rev-vdW-DF2 with HSE06 band edges run on InAl3As4 (P-43m), P on As's site, an ordered alloy, with the pure elements as reservoirs (remark: not checked against measurements) finished: defect formation energy E^f for a mid-gap Fermi level = -0.19 eV, equilibrium charge state for a mid-gap Fermi level = 0.00 e